{"formula": "the reaction MoONCl* + H* → MoON* + HCl* on Mo/N-terminated β-Mo2N(001)", "xc": "rev-vdW-DF2", "remark": "this method puts whole depositions too far uphill", "ΔEr (each adsorbed species calculated separately) [eV]": 2.32}
{"formula": "Si(111)-H surface", "case": "reaction SiHSiH3(g) + H* → SiH2(SiH3)* (insertion in a surface bond) at a surface Si atom, surface supercell of 1.15 nm²", "xc": "rev-vdW-DF2//r²SCAN+rVV10", "remark": "not checked against measurements; a structure isn't fully relaxed", "reaction energy with the separated reactants as the zero of energy, to the product [eV]": -2.81}